Calculated properties

[PET-OMat] Fe7Ir in Im-3m, temperature: 1600: thermal expansion anisotropy (α_max − α_min along the cell axes) from 300 K to 1600 K in MD with a universal potential = 0.0 ppm/K
[PET-MAD] Ir₃Si in I4/mcm, no. 140, temperature: 1600: thermal expansion anisotropy (α_max − α_min along the cell axes) from 300 K to 1600 K in MD with a universal potential = 1.7 ppm/K